At the r2SCAN+rVV10 with HSE06 band edges level, trigonal MgBr2(0001) on a trigonal TiS2(0001) substrate shows a hole barrier from MgBr2 into TiS2 of -1.76 eV and an electron barrier from TiS2 into MgBr2 of 3.09 eV.
At the r2SCAN meta-GGA level, RaAcFe2O5 (P4/mmm) shows a calculated E_gap of 0.57 eV.